amorphous In-Ga-Zn oxide (In:Ga:Zn = 1:2:1), O atom (neighbours Ga at 1.85 Å (which has 4 O), In at 2.12 Å (6 O), In at 2.13 Å (3 O); 3.08 Å from the defect) at an O vacancy (charge +1; the missing O was bonded to 1 In and 2 Ga; nearest metals In at 1.7 Å, Ga at 2.0 Å, Ga at 2.0 Å, Ga at 3.6 Å and Ga at 3.8 Å) by HSE06 on r²SCAN geometries (remark: a learned potential made the glass; this form is never the stable one in HSE06) => local s spin magnetization inside the PAW sphere 0.004 electrons, p-orbital spin population in the atom's PAW sphere 0.052 electrons